Within r2SCAN on HSE06 geometries, the Be<sub>Al</sub>-V<sub>Al</sub> complex in w-AlN (charge -1, spin 3/2, about Cs symmetry, nucleus: N with 1 Be at 1.76 Å and 2 Al at 1.87 Å, with the most spin) (remark: a state with opposed spins is lower; the ground state is unsure) is found to have a ¹⁴N nuclear quadrupole coupling constant of 5.16 MHz and a net spin within the atom's Voronoi cell of 0.774 electrons.